First-principles data

## Ce₅Cu₁₉P₁₂ in P31m
DFT (r2SCAN) results
DOS(EF): 0.48 per eV per atom

## AuGaNi₄ in C2/m
DFT (r2SCAN) results
DOS(EF): 0.96 per eV per atom

## MnPt₂Zn in P4/mmm
DFT (r2SCAN) results
DOS(EF): 0.26 per eV per atom

## NiSi₂Zr₆ in P6̄2m
DFT (r2SCAN) results
DOS(EF): 0.97 per eV per atom

## CaNbO3 in Pnma
DFT (r2SCAN) results
DOS(EF): 0.33 per eV per atom

## Sm2Co5Ga2 in R-3m
DFT (r2SCAN) results
DOS(EF): 0.56 per eV per atom

## Ag₃CaGe₂ in Immm
DFT (r2SCAN) results
DOS(EF): 0.38 per eV per atom

## HfNb₃V₈ in P3m1
DFT (r2SCAN) results
DOS(EF): 1.26 per eV per atom

## AgCoZr₄ in P4/mcc
DFT (r2SCAN) results
DOS(EF): 1.00 per eV per atom

## Sc4Pd15Bi in P4/mmm
DFT (r2SCAN) results
DOS(EF): 0.45 per eV per atom

## Ca₂In₂NSr₂ in I4₁/amd
DFT (r2SCAN) results
DOS(EF): 0.31 per eV per atom

## AcGaPd in P6̄m2
DFT (r2SCAN) results
DOS(EF): 0.67 per eV per atom

## Ag₈Al₃Ga₂ in C2/m
DFT (r2SCAN) results
DOS(EF): 0.25 per eV per atom

## IrTaZn in P6̄2m
DFT (r2SCAN) results
DOS(EF): 0.72 per eV per atom

## Ga₆Pd₇Zr₄ in Im3̄m
DFT (r2SCAN) results
DOS(EF): 0.51 per eV per atom

## Ag₃AuBa₄ in Pmm2
DFT (r2SCAN) results
DOS(EF): 0.76 per eV per atom